{"compound": "bare Mo(110)", "system": "MoCl5 adsorbed on a full inhibitor layer of (dimethylamino)dimethyl(3,3,3-trifluoropropyl)silane (bound by SiMe2(C2H4CF3)(NMe2) → SiC7H15NF3* + ½ H2; 2.0 per nm²), 1.54 nm² cell", "method": "transition-state theory on r²SCAN+rVV10", "remark": "not checked against measurements; the adsorbed precursor is ionized, so this holds only at about one per cell; with estimated vibrations", "Arrhenius parameter E_a of molecular desorption at 400 °C [eV]": 2.10, "log₁₀ of the Arrhenius prefactor for desorption of the intact molecule, in s⁻¹, at 400 °C": 16.8, "log10 of the molecular desorption rate constant in s⁻¹ at 250 °C": -3.4, "log10 of the molecular desorption rate constant in s⁻¹ at 400 °C": 1.1, "log10 of the molecular desorption rate constant in s⁻¹ at 550 °C": 4.0}
{"compound": "bare TaN(100) (cubic, distorted)", "system": "MoCl5 adsorbed on a full inhibitor layer of 3-hexyne (bound by hexyne → C6H9* + ½ H2; 3.2 per nm²), less one molecule per cell,, in-plane cell area 1.54 nm²", "method": "transition-state theory on r²SCAN+rVV10", "remark": "not checked against measurements; its electronic state is in doubt; the ideal slab's distortion is peculiar to this cell; with estimated vibrations", "Arrhenius parameter E_a of molecular desorption at 400 °C [eV]": 6.39, "log₁₀ of the Arrhenius prefactor for desorption of the intact molecule, in s⁻¹, at 400 °C": 19.6, "log10 of the molecular desorption rate constant in s⁻¹ at 250 °C": -42.0, "log10 of the molecular desorption rate constant in s⁻¹ at 400 °C": -28.2, "log10 of the molecular desorption rate constant in s⁻¹ at 550 °C": -19.5}
{"compound": "bare Co(0001)", "system": "bis(ethylcyclopentadienyl)ruthenium adsorbed on a full inhibitor layer of trimethoxy(propyl)silane (bound by Si(nPr)(OMe)3 → SiC6H15O3* + ½ H2; 1.4 per nm²), 1.47 nm² cell", "method": "transition-state theory on rev-vdW-DF2//r²SCAN+rVV10", "remark": "not checked against measurements; the inhibitors move aside, over an unknown barrier; with estimated vibrations", "Arrhenius parameter E_a of molecular desorption at 250 °C [eV]": 0.67, "log10 of the molecular desorption rate constant in s⁻¹ at 150 °C": 10.3, "log10 of the molecular desorption rate constant in s⁻¹ at 250 °C": 11.8, "log10 of the molecular desorption rate constant in s⁻¹ at 350 °C": 12.8}
{"compound": "clean C54-TiSi2(001) surface", "system": "MoCl5 adsorbed on a full inhibitor layer of ethanol (bound by EtOH → C2H5O* + H*; 5.1 per nm²), in-plane cell area 1.57 nm²", "method": "transition-state theory on r²SCAN+rVV10", "remark": "not checked against measurements; the adsorbed precursor is ionized, so this holds only at about one per cell; the slab has a lower form; with estimated vibrations", "Arrhenius parameter E_a of molecular desorption at 400 °C [eV]": 1.37, "log₁₀ of the Arrhenius prefactor for desorption of the intact molecule, in s⁻¹, at 400 °C": 16.8, "log10 of the molecular desorption rate constant in s⁻¹ at 250 °C": 3.6, "log10 of the molecular desorption rate constant in s⁻¹ at 400 °C": 6.6, "log10 of the molecular desorption rate constant in s⁻¹ at 550 °C": 8.4}
{"compound": "bare WC(0001), W termination", "system": "HfCl4 adsorbed on a full inhibitor layer of aniline (bound by aniline → C6H6N* + ½ H2; 3.4 per nm²), less one molecule per cell,, in-plane cell area 0.88 nm²", "method": "transition-state theory on optB88-vdW//r²SCAN+rVV10", "remark": "not checked against measurements; the layer has a lower form; with estimated vibrations", "Arrhenius parameter E_a of molecular desorption at 250 °C [eV]": 1.61, "log10 of the molecular desorption rate constant in s⁻¹ at 150 °C": -1.6, "log10 of the molecular desorption rate constant in s⁻¹ at 250 °C": 2.0, "log10 of the molecular desorption rate constant in s⁻¹ at 350 °C": 4.5}
{"compound": "bare W(110) surface", "system": "tetrakis(dimethylamido)molybdenum adsorbed on a full inhibitor layer of aniline (bound by aniline → C6H6N* + ½ H2; 2.7 per nm²), in-plane cell area 1.48 nm²", "method": "transition-state theory on rev-vdW-DF2//r²SCAN+rVV10", "remark": "not checked against measurements; with estimated vibrations", "Arrhenius parameter E_a of molecular desorption at 250 °C [eV]": 0.60, "log10 of the molecular desorption rate constant in s⁻¹ at 150 °C": 11.5, "log10 of the molecular desorption rate constant in s⁻¹ at 250 °C": 12.9}
{"compound": "amorphous WO3 with 4.1 OH/nm² (model of the native oxide on W)", "system": "MoCl5 adsorbed on a full inhibitor layer of 3-hexyne (bound by hexyne + H* → C6H11*; 2.7 per nm²), less one molecule per cell,, in-plane cell area 1.46 nm²", "method": "transition-state theory on r²SCAN+rVV10", "remark": "not checked against measurements; one patch of a glass that a learned potential made; with estimated vibrations", "Arrhenius parameter E_a of molecular desorption at 400 °C [eV]": 0.85, "log₁₀ of the Arrhenius prefactor for desorption of the intact molecule, in s⁻¹, at 400 °C": 18.1, "log10 of the molecular desorption rate constant in s⁻¹ at 250 °C": 9.9, "log10 of the molecular desorption rate constant in s⁻¹ at 400 °C": 11.8, "log10 of the molecular desorption rate constant in s⁻¹ at 550 °C": 12.9}
{"compound": "Cu2O(100) with 5.6 bridging OH per nm² (a model of copper's native oxide), carrying the product of O-H* + MoO2(acac)2 → O-MoO2(acac)* + Hacac", "system": "H2 adsorbed, in-plane cell area 1.43 nm²", "method": "transition-state theory on r²SCAN+rVV10", "remark": "not checked against measurements; the precursor's own reaction is doubtful", "Arrhenius parameter E_a of molecular desorption at 250 °C [eV]": 0.02, "log₁₀ of the Arrhenius prefactor for desorption of the intact molecule, in s⁻¹, at 250 °C": 13.2, "log10 of the molecular desorption rate constant in s⁻¹ at 150 °C": 12.9, "log10 of the molecular desorption rate constant in s⁻¹ at 250 °C": 13.0, "log10 of the molecular desorption rate constant in s⁻¹ at 350 °C": 13.0, "log10 of the molecular desorption rate constant in s⁻¹ at 450 °C": 13.0}
{"compound": "bare Cu(111)", "system": "(1,3-cyclohexadiene)(methylcyclopentadienyl)iridium adsorbed, 0.88 nm² cell", "method": "transition-state theory on rev-vdW-DF2//r²SCAN+rVV10", "remark": "this method missed its lab check on desorption", "Arrhenius parameter E_a of molecular desorption at 250 °C [eV]": 0.58, "log10 of the molecular desorption rate constant in s⁻¹ at 150 °C": 10.3, "log10 of the molecular desorption rate constant in s⁻¹ at 250 °C": 11.7, "log10 of the molecular desorption rate constant in s⁻¹ at 350 °C": 12.6, "log10 of the molecular desorption rate constant in s⁻¹ at 450 °C": 13.2}
{"compound": "bare Ru(0001) surface", "system": "bis(ethylcyclopentadienyl)ruthenium adsorbed on a full inhibitor layer of (tert-butyl)(dimethylamino)dimethylsilane (bound by SiMe2(tBu)(NMe2) → SiC8H20N* + ½ H2; 1.9 per nm²), less one molecule per cell,, in-plane cell area 1.57 nm²", "method": "transition-state theory on r²SCAN+rVV10", "remark": "not checked against measurements; the inhibitors move aside, over an unknown barrier; with estimated vibrations", "Arrhenius parameter E_a of molecular desorption at 250 °C [eV]": 2.03, "log₁₀ of the Arrhenius prefactor for desorption of the intact molecule, in s⁻¹, at 250 °C": 18.5, "log10 of the molecular desorption rate constant in s⁻¹ at 150 °C": -5.7, "log10 of the molecular desorption rate constant in s⁻¹ at 250 °C": -1.0, "log10 of the molecular desorption rate constant in s⁻¹ at 350 °C": 2.1}
{"compound": "amorphous Si3N4 with 4.3 NH2 and 4.3 NH per 100 Å² of surface", "system": "HfCl4 adsorbed on a full inhibitor layer of pinacolborane (bound by HBpin + H* → BC6H12O2* + H2; 1.7 per nm²), in-plane cell area 1.16 nm²", "method": "transition-state theory on ωB97M-V//r²SCAN+rVV10", "remark": "not checked against measurements; one patch of a glass that a learned potential made; the slab has a lower form; with estimated vibrations", "Arrhenius parameter E_a of molecular desorption at 250 °C [eV]": 1.96, "log10 of the molecular desorption rate constant in s⁻¹ at 150 °C": -5.0, "log10 of the molecular desorption rate constant in s⁻¹ at 250 °C": -0.5, "log10 of the molecular desorption rate constant in s⁻¹ at 350 °C": 2.5}
{"compound": "bare amorphous Al2O3", "system": "tricarbonyl(trimethylenemethane)ruthenium adsorbed on a full inhibitor layer of (dimethylamino)trimethylsilane (bound by SiMe3(NMe2) → SiC4H12N* + CH3*; 0.9 per nm²), 1.11 nm² cell", "method": "transition-state theory on ωB97M-V//r²SCAN+rVV10", "remark": "not checked against measurements; one patch of a glass that a learned potential made; with estimated vibrations", "Arrhenius parameter E_a of molecular desorption at 250 °C [eV]": 0.85, "log10 of the molecular desorption rate constant in s⁻¹ at 150 °C": 7.5, "log10 of the molecular desorption rate constant in s⁻¹ at 250 °C": 9.4, "log10 of the molecular desorption rate constant in s⁻¹ at 350 °C": 10.7}
{"compound": "non-crystalline SiO2 with 4.1 surface OH groups per square nanometer", "system": "tricarbonyl(trimethylenemethane)ruthenium adsorbed on a full inhibitor layer of (dimethylamino)dimethyl(octyl)silane (bound by SiMe2(nOct)(NMe2) + H* → SiC10H23* + C2H7N; 2.8 per nm²), in-plane cell area 1.45 nm²", "method": "transition-state theory on rev-vdW-DF2//r²SCAN+rVV10", "remark": "not checked against measurements; one patch of a glass that a learned potential made; the slab has a lower form; with estimated vibrations", "Arrhenius parameter E_a of molecular desorption at 250 °C [eV]": 0.58, "log10 of the molecular desorption rate constant in s⁻¹ at 150 °C": 10.6, "log10 of the molecular desorption rate constant in s⁻¹ at 250 °C": 12.0, "log10 of the molecular desorption rate constant in s⁻¹ at 350 °C": 12.9}
{"compound": "O-terminated TiN(111) with 1 ML O on the sites of the next N layer and H on 1/3 of the O atoms", "system": "tetraisopropoxohafnium adsorbed, in-plane cell area 1.62 nm²", "method": "transition-state theory on rev-vdW-DF2//r²SCAN+rVV10", "remark": "not checked against measurements", "Arrhenius parameter E_a of molecular desorption at 250 °C [eV]": 2.57, "log10 of the molecular desorption rate constant in s⁻¹ at 150 °C": -8.1, "log10 of the molecular desorption rate constant in s⁻¹ at 250 °C": -2.3, "log10 of the molecular desorption rate constant in s⁻¹ at 350 °C": 1.7, "log10 of the molecular desorption rate constant in s⁻¹ at 450 °C": 4.5}
{"compound": "a-HfO2 (F coverage: 6.7 nm⁻²)", "system": "MoCl5 adsorbed on a full inhibitor layer of butanethiol (bound by BuSH + F* → C4H9S* + HF; 4.2 per nm²), less one molecule per cell,, in-plane cell area 1.19 nm²", "method": "transition-state theory on rev-vdW-DF2//r²SCAN+rVV10", "remark": "not checked against measurements; one patch of a glass that a learned potential made; the slab has a lower form; with estimated vibrations", "Arrhenius parameter E_a of molecular desorption at 400 °C [eV]": 0.81, "log10 of the molecular desorption rate constant in s⁻¹ at 250 °C": 10.7, "log10 of the molecular desorption rate constant in s⁻¹ at 400 °C": 12.5}
{"compound": "hydroxylated hexagonal La2O3(0001) (10.0 OH/nm²)", "system": "MoF6 adsorbed, in-plane cell area 1.20 nm²", "method": "transition-state theory on rev-vdW-DF2//r²SCAN+rVV10", "remark": "not checked against measurements; includes a surface proton's move; the slab has a lower form; the surface has many forms, and lower ones may exist", "Arrhenius parameter E_a of molecular desorption at 250 °C [eV]": 2.98, "log10 of the molecular desorption rate constant in s⁻¹ at 150 °C": -16.7, "log10 of the molecular desorption rate constant in s⁻¹ at 250 °C": -9.9, "log10 of the molecular desorption rate constant in s⁻¹ at 350 °C": -5.3, "log10 of the molecular desorption rate constant in s⁻¹ at 450 °C": -2.0}
{"compound": "native-oxide model for ruthenium consisting of a disordered RuO2 layer on Ru(0001) with 3.8 OH per square nanometre", "system": "tetrakis(dimethylamido)hafnium adsorbed on a full inhibitor layer of pyridine (bound by pyridine → pyridine*; 1.9 per nm²), less one molecule per cell,, in-plane cell area 1.57 nm²", "method": "transition-state theory on rev-vdW-DF2//r²SCAN+rVV10", "remark": "not checked against measurements; its electronic state is in doubt; one patch of a glass that a learned potential made; with estimated vibrations", "Arrhenius parameter E_a of molecular desorption at 250 °C [eV]": 1.58, "log10 of the molecular desorption rate constant in s⁻¹ at 150 °C": 3.3, "log10 of the molecular desorption rate constant in s⁻¹ at 250 °C": 7.0, "log10 of the molecular desorption rate constant in s⁻¹ at 350 °C": 9.4}
{"compound": "wurtzite-structure (B4) CoO(0001) with 5.7 bridging OH per nm², standing in for the native oxide of cobalt", "system": "tetrakis(dimethylamido)hafnium adsorbed on a full inhibitor layer of 3-hexyne (bound by hexyne + H* → C6H11*; 2.8 per nm²), less one molecule per cell,, in-plane cell area 1.40 nm²", "method": "transition-state theory on optB88-vdW//r²SCAN+rVV10", "remark": "not checked against measurements; it binds more strongly between the inhibitors; rates may be too high at low temperature; this method nearly closes the oxide's gap; with estimated vibrations", "Arrhenius parameter E_a of molecular desorption at 250 °C [eV]": 1.08, "log10 of the molecular desorption rate constant in s⁻¹ at 150 °C": 6.2, "log10 of the molecular desorption rate constant in s⁻¹ at 250 °C": 8.7, "log10 of the molecular desorption rate constant in s⁻¹ at 350 °C": 10.4}
{"compound": "(NH2 + H)/Si(100)-(2×1) (1 NH2 and 1 H per dimer, all NH2 on the same side of the row)", "system": "MoCl5 adsorbed on a full inhibitor layer of butanethiol (bound by BuSH + NH2* → C4H9S* + NH3; 3.4 per nm²), less one molecule per cell,, in-plane cell area 1.18 nm²", "method": "transition-state theory on rev-vdW-DF2//r²SCAN+rVV10", "remark": "not checked against measurements; with estimated vibrations", "Arrhenius parameter E_a of molecular desorption at 400 °C [eV]": 1.00, "log10 of the molecular desorption rate constant in s⁻¹ at 250 °C": 8.0, "log10 of the molecular desorption rate constant in s⁻¹ at 400 °C": 10.2, "log10 of the molecular desorption rate constant in s⁻¹ at 550 °C": 11.5}
{"compound": "bare Pt(111) surface", "system": "H2O adsorbed on a full inhibitor layer of trimethoxy(propyl)silane (bound by Si(nPr)(OMe)3 → SiC6H15O3* + ½ H2; 1.8 per nm²), in-plane cell area 1.67 nm²", "method": "transition-state theory on optB88-vdW//r²SCAN+rVV10", "remark": "r2SCAN+rVV10 missed its lab check on layers' densities and losses", "Arrhenius parameter E_a of molecular desorption at 250 °C [eV]": 0.42, "log10 of the molecular desorption rate constant in s⁻¹ at 150 °C": 10.7, "log10 of the molecular desorption rate constant in s⁻¹ at 250 °C": 11.6, "log10 of the molecular desorption rate constant in s⁻¹ at 350 °C": 12.3, "log10 of the molecular desorption rate constant in s⁻¹ at 450 °C": 12.7}
{"compound": "amorphous MoO3 with an OH density of 4.1 nm⁻², as a model of native Mo oxide", "system": "bis(ethylcyclopentadienyl)ruthenium adsorbed on a full inhibitor layer of aniline (bound by aniline + OH* → C6H6N* + H2O; 2.7 per nm²), in-plane cell area 1.46 nm²", "method": "transition-state theory on HSE06-D3(BJ)//r²SCAN+rVV10", "remark": "not checked against measurements; one patch of a glass that a learned potential made; with estimated vibrations", "Arrhenius parameter E_a of molecular desorption at 250 °C [eV]": 0.93, "log10 of the molecular desorption rate constant in s⁻¹ at 150 °C": 7.2, "log10 of the molecular desorption rate constant in s⁻¹ at 250 °C": 9.3, "log10 of the molecular desorption rate constant in s⁻¹ at 350 °C": 10.7}
{"compound": "bare NiSi(010), in the setting Pnma, whose b is the shortest axis", "system": "tetrakis(dimethylamido)hafnium adsorbed on a full inhibitor layer of aniline (bound by aniline → C6H6N* + H*; 2.7 per nm²), less one molecule per cell,, 1.13 nm² cell", "method": "transition-state theory on rev-vdW-DF2//r²SCAN+rVV10", "remark": "not checked against measurements; the slab has a lower form; with estimated vibrations", "Arrhenius parameter E_a of molecular desorption at 250 °C [eV]": 0.88, "log10 of the molecular desorption rate constant in s⁻¹ at 150 °C": 8.5, "log10 of the molecular desorption rate constant in s⁻¹ at 250 °C": 10.6, "log10 of the molecular desorption rate constant in s⁻¹ at 350 °C": 11.9}
{"compound": "hydroxylated monoclinic ZrO2(-111), with 4.5 bridging OH per nm², carrying the product of O-H* + Ru(PhEt)(Et-chd) → O-Ru(PhEt)(Et-chd·H)*", "system": "H2 adsorbed, in-plane cell area 1.33 nm²", "method": "transition-state theory on rev-vdW-DF2//r²SCAN+rVV10", "remark": "not checked against measurements", "Arrhenius parameter E_a of molecular desorption at 250 °C [eV]": 0.10, "log10 of the molecular desorption rate constant in s⁻¹ at 150 °C": 12.7, "log10 of the molecular desorption rate constant in s⁻¹ at 250 °C": 12.9, "log10 of the molecular desorption rate constant in s⁻¹ at 350 °C": 13.1, "log10 of the molecular desorption rate constant in s⁻¹ at 450 °C": 13.2}